Simulation summary

- polar orthorhombic (Pca21) Hf0.5Zr0.5O2 with Al on 12.5% of the cation sites and compensating vacancies on 3.12% of the O sites, clamped to the polar phase's (001) plane at -2% biaxial strain, in its own lowest orientation, one quasi-random Hf14Zr14Al4O62 cell: r2SCAN+rVV10 (remark: not checked against measurements) ΔE relative to the m-phase film 62.5 meV per formula unit